Calculated properties

[HSE06] ordered AlSb0.5As0.5 in P-4m2, no. 115, Al-site Nb, ordered alloy, chemical potentials referenced to the elemental phases (remark: a hybrid suits this metal reservoir poorly; not checked against measurements): formation energy with the Fermi level at midgap = 2.03 eV, stable charge state q at midgap E_F = 0.00 e, formation energy in the +1 charge state with the Fermi level at the valence band maximum = 1.73 eV, formation energy in the 0 charge state with the Fermi level at the valence band maximum = 2.03 eV
[rev-vdW-DF2 with HSE06 band edges] normal spinel MgAl2O4, Ta at an interstitial site, each chemical potential set to the energy per atom of the pure element (remark: a lower state may be missing; an unsure finite-size correction; not checked against measurements): formation energy with the Fermi level at midgap = 6.51 eV, stable charge state q at midgap E_F = 4 e
[HSE06] YAG (Y3Al5O12), Ni at an interstitial site, each chemical potential set to the energy per atom of the pure element (remark: a lower state may be missing; a hybrid suits this metal reservoir poorly; not checked against measurements): formation energy with the Fermi level at midgap = 3.28 eV, stable charge state q at midgap E_F = 2 e, formation energy in the +3 charge state with the Fermi level at the valence band maximum = -3.44 eV, formation energy in the +2 charge state with the Fermi level at the valence band maximum = -3.00 eV, formation energy in the +1 charge state with the Fermi level at the valence band maximum = 0.20 eV, formation energy in the 0 charge state with the Fermi level at the valence band maximum = 4.66 eV